3 H added to a Si vacancy near the interface of a-SiO2 deposited on a-InGaZnO4, in the amorphous SiO2, 1.8 Å away from interface 1 | TASK (remark: one site in one model; one charge is only metastable; includes a wider rearrangement of the stack; the same calculation in HSE06 missed its lab check) | Fermi level above the amorphous InGaZnO4 VBM at which charge states +2 and +1 have equal formation energy: -0.05 eV